PdPtH6 (R-3), -0.8% equibiaxial strain in (10-10) by r2SCAN+SOC => DOS within ~0.2 eV of EF 0.128 states/eV per atom, E_strained − E_unstrained 0.272 meV per atom, mean biaxial stress (tension positive) -0.607 GPa
Sr2PdO4 (Cmmm) by r2SCAN+D3(BJ) => electron effective mass 1.85 m_0
Na2CdZn3AlGaTe8 (P1) by PBEsol => mh* (harmonic average over directions) 0.327 m_0, arithmetic mean of the Voigt and Reuss shear moduli 11.15 GPa, Young's modulus (Voigt–Reuss–Hill average) 30.33 GPa, ν (Hill average) 0.360, longitudinal acoustic velocity (polycrystalline average) 3.251 km s⁻¹
Sr6AlFeO2 (Fm-3m), uniaxial strain ε = -1.5% along [111] by HSE06 => calculated energy band gap 0.0 eV
Cd6Se3Te2S (P31m) by SG4 => maximum zone-centre phonon frequency ω_max of the modelled cell 269.7 cm⁻¹, energy of mixing ΔE_mix (reference states: Cd2SeTe and Cd2SeS, both in space group P3m1) -4.036 meV per atom
L12 TiAl3 (Pm-3m), +1% biaxial strain in the (001) plane, other dimensions held by mBEEF => DOS within ~0.2 eV of EF 0.557 states/eV per atom, mean Fermi velocity ⟨vF⟩ 5.325 10⁵ m/s, E_strained − E_unstrained 5.557 meV per atom, mean biaxial stress (tension positive) 3.027 GPa
GaAl5 (P-6m2) by HSE06 => DOS within ~0.2 eV of EF 0.360 states/eV per atom
Nb3Ru (Fm-3m), at a pressure of 5 GPa by PBEsol => DOS within ~0.2 eV of EF 0.531 states/eV per atom, mean Fermi velocity ⟨vF⟩ 5.652 10⁵ m/s
Ca2Zn2SiGe (C2/m) by LDA => DOS within ~0.4 eV of EF 0.284 states/eV per atom
MgY2ScN (P4/mmm) by HISS => C33 162.8 GPa, C44 82.75 GPa, ν (Hill average) 0.203, longitudinal acoustic velocity (polycrystalline average) 6.459 km s⁻¹, vt (polycrystal) 3.942 km s⁻¹, Debye temperature (elastic) 465.8 K
YLuAl2O6 (R-3) by SevenNet-l3i5 (machine-learned potential) (remark: without LO-TO splitting) => ω_max(Γ) 660 cm⁻¹
InVSe2 (P-6m2) by HSE06 => lowest optical phonon frequency at Γ (imaginary shown as negative) 23.64 cm⁻¹